At the r2SCAN level, CaLaNi4 (space group F-43m) shows a density of 7.34 g/cm³, an energy above competing phases of 4 meV/atom, a cohesive energy of 4.31 eV/atom and a states at Fermi level of 0.95 per eV per atom.